An O atom (bonded to 2 In and 1 Ga at 1.88 to 2.06 Å) in amorphous In-Ga-Zn-O (In:Ga:Zn = 2:2:1) (sample 5, generated by quenching, no defect introduced) was studied in HSE06 on r2SCAN geometries (remark: such values missed their lab check; a learned potential made the glass), where its ¹⁷O QCC (C_Q) equals 5.88 MHz.
the aqueous cleavage of the Si-H bond of Si(GeH3)2(OH)-H (a cluster model of SiGe) by OH⁻ (3 further explicit waters, etchant at 1 mol/L, associative path) was studied in PBE0-D3(BJ)/SMD//B3LYP-D4 (remark: this method missed its lab check; the change with temperature is unreliable), where its lg(k/s⁻¹) per bond from Eyring theory at 80 °C and c(etchant) = 1 mol/L equals 3.3.
Within PBEsol ΔSCF on r2SCAN+rVV10 geometries, a Hf atom (in H3HfO3; bonded to 3 O, and to 2 O of the surface) of the adsorbed product of the step O-HfCl(OH)2* + H2O → O-Hf(OH)3* + HCl (earlier: HfCl4 binds at O-H and loses Cl as HCl, then H2O replaces the grafted group's Cl with OH, releasing HCl (twice)) on α-cristobalite SiO2(101) with 4.9 single silanols per nm² (coverage 0.61 per nm²) (remark: its lab check passed, but had no case like this; its calibration, in a metal, may not carry over; the product may have lower forms; less sure for a transition metal in a compound) is found to have a Hf 4f7/2 binding energy (referenced to the vacuum level of the adsorbate-free surface, calibrated to one measured line) of 22.52 eV.
Within RPBE//rev-vdW-DF2, Ru(CH2CHCHCH2)(CO)2 adsorbed on Ru(0001) (remark: the same calculation in rev-vdW-DF2 missed its lab check) is found to have an E_form using solid Ru and CH4, H2O and H2 gases as references of 7.74 eV.
Within HISS, Zr on Hf's site next to interstitial H in monoclinic HfO2 (space group P21/c) (net spin 0 μB at charge +1 and 1 μB at charge 0) (remark: one charge is never the lowest (negative U); such values missed their lab check) is found to have a Franck-Condon photoionization energy for electron release from charge 0 of 1.80 eV.
Within r2SCAN ΔSCF on r2SCAN+rVV10 geometries, an N atom (bonded to 2 C and Hf, and to Cu of the surface; one of 3 alike) of intact adsorbed HfCp(NMe2)3 on adsorbate-free Cu (111) facet (adsorption density 0.67 nm⁻²) (remark: its lab check passed, but had no case like this) is found to have a N 1s binding energy (referenced to the Fermi level, calibrated to one measured line) of 398.55 eV.
Phosphorus on the gallium sublattice at the As-core 90° Shockley partial dislocation in gallium arsenide (GaAs) (space group F-43m, no. 216) (Burgers vector 1/6⟨112⟩, line along ⟨110⟩, glide plane (111), core structure: glide set, with the double-period reconstruction, one defect per 16.0 Å of line) was studied in DFT-r2SCAN (remark: this method missed its lab check in Si; the core shifts or is rebuilt, so it depends on the defects' spacing; includes the potential of a charged line, which depends on the cell), where its defect–dislocation binding energy at EF = EV + 0.2 eV, positive for attraction equals 0.58 eV and its defect–dislocation binding energy at EF = EV + 0.82 eV, positive for attraction equals 2.13 eV.
fluorine adatom on carbon-precovered molybdenum (110) (8.9 × 10¹⁴ C atoms/cm²) (supercell area of 1.12 nm²) was studied in rev-vdW-DF2 (remark: the surface itself rearranges; the layer rearranges into a lower form than its reference; the layer has a lower arrangement that the search missed; may include a further rebuilding of the surface), where its adsorbate net charge from Bader charge analysis equals -0.61 e, its change in surface work function after adsorption equals 0.49 eV and its ω_max of the adsorbate (harmonic) equals 586 1/cm.
Sn on Ga's site next to a vacancy of Zn in InGaZnO4 (space group P2/m) (Ga and Zn ordered in rows, charge 0, spin 1/2, about C1 symmetry, nucleus: In with 6 O at 2.13 to 2.21 Å, 2.2 Å from the atom with the most spin) was studied in DFT-HSE06 (remark: this charge is never the stable one; the isotropic part lacks core polarization), where its A(¹¹⁵In) principal value (smallest in magnitude) equals -132 MHz, its ¹¹⁵In A-tensor principal component (middle in magnitude) equals -133 MHz and its A(¹¹⁵In) principal value (largest in magnitude) equals -136 MHz.
Within r2SCAN+rVV10//rev-vdW-DF2, Al(CH3CH(CH2)CH3)I2* decomposition to Al(CH3CH(CH2)CH3)I* + I* over the Al/Sc-terminated (111) surface of Al3Sc (remark: the same calculation in rev-vdW-DF2 missed its lab check) is found to have an Ea from the adsorbed reactant of 0.10 eV and a TS energy vs. gas-phase reactant of -2.38 eV.
Tricarbonyl(1,3-cyclohexadiene)ruthenium adsorbed on bare (111) face of platinum (1.07 nm² slab cell, gas phase at 10 Pa) was studied in transition-state theory on r2SCAN+rVV10 (remark: its electronic state is in doubt; the adsorbed molecule has a nearly broken bond), where its log10 of the equilibrium site occupancy (fraction of sites) by the intact molecule at 250 °C, neglecting reactions equals 0.0.
The reaction Si-O + H2 → Si-H + H-O of one molecule with one Si-O bond in OSG (SiCOH) with a Si-CH2-Si to Si-O-Si ratio of 1:3 (Si32C16O48H32 cell) (at a typical Si–O–Si linkage of 128°, breaking bond 1.63 Å, target Si bonded to 4 O, leaving O to 2 Si) was studied in r2SCAN+rVV10 (remark: the glass is a bond-switching model), where its calculated HOMO–LUMO gap at Γ of the initial molecule-free cell equals 5.50 eV, its calculated band gap Eg of the simulation cell (Γ point, pre-reactive complex) equals 5.53 eV, its calculated zone-center band gap of the transition-state supercell equals 5.45 eV and its calculated Γ-point electronic gap of the cell in the reaction's final state equals 5.46 eV.
Within r2SCAN with HSE06 band edges, a nickel dopant on an aluminum site (Ni_{Al}) in rhombohedral aluminium fluoride (remark: this method missed its lab check on levels) is found to have a zero-phonon energy for electron capture at a centre of charge 0 of 6.65 eV, a Franck–Condon shift for electron capture at charge 0 of 1.25 eV, an average phonon energy ⟨ħω⟩ for electron trapping at a defect of charge 0 of 86 meV, a lower bound on the HR factor for electron capture at charge 0 of 14.5, a classical barrier for nonradiative electron capture in the 0 charge state of 5.85 eV and an emission linewidth at 300 K for electron capture by the 0 charge state of 0.80 eV.
Within scalar-relativistic Hartree-Fock, an isolated pair of neutral P and Mn atoms (lowest electronic state found, spin-unrestricted) (remark: unlike r2SCAN's) is found to have a N↑ − N↓ at 1.5 Å separation of 6.
Within DFT-r2SCAN, substitutional C on the P site at the (111) intrinsic stacking fault in gallium phosphide (GaP) (space group F-43m, no. 216) (charge state -1) (remark: not checked against measurements) is found to have a dopant segregation energy at the site closest to the fault plane, taken from the side of the polar fault with the lower dopant energy, negative values meaning segregation is favored of 0.061 eV and a minimum segregation energy over sites near the planar fault, for the side of the polar fault on which the defect has the lower energy, negative if bound to the fault of 0.004 eV.
Ga2O3 (space group C2/m) (β-gallia-type structure, axes b < c < a, β = 104°, in shear on (001) along [010], other stresses relaxed) was studied in DFT-PBEsol (remark: not checked against measurements), where its critical engineering shear strain at the stress peak equals 10.5 %.